First-principles data

formula & theory & theoretical E$_{gap}$ [eV] \\
\hline
anti-Ruddlesden-Popper Sr$_{4}$Sb$_{2}$O & HSE06@PBE & 1.67 \\